* magnesium zinc sulfide (MgZnS2) (Pmn21, no. 31): DFT (r2SCAN) (remark: signs depend on the cell's orientation) piezoelectric coefficient d15 6.1 pC/N, piezoelectric coefficient d24 6.8 pC/N, piezoelectric coefficient d31 2.4 pC/N, piezoelectric coefficient d32 3.6 pC/N, piezoelectric coefficient d33 -6.2 pC/N